bare wurtzite ZnO(10-10), Cl atom (bonded to Hf, and to Zn of the surface; one of 4 alike) of intact adsorbed HfCl4, coverage 0.75 per nm² by PBEsol ΔSCF on r²SCAN+rVV10 geometries (remark: its lab check passed, but had no case like this) => Cl 2p3/2 core-level binding energy (CLBE, from the surface's pre-adsorption vacuum level, aligned to one measured peak) 204.30 eV
aminated monoclinic HfO2(001) with 3.8 × 10¹⁴ cm⁻² bridging NH2 and 3.8 × 10¹⁴ cm⁻² bridging OH, Cl atom (bonded to Cl; accepting an H bond from N) of intact adsorbed Cl2, coverage 0.95 per nm² by HSE06 ΔSCF on r²SCAN+rVV10 geometries (remark: its lab check passed, but had no case like this; the surface is metastable, as it has a lower form; at best metastable, as a reacted form is lower; a bond of the surface opens) => Cl 2p3/2 core-level binding energy (CLBE, from the surface's pre-adsorption vacuum level, aligned to one measured peak) 201.85 eV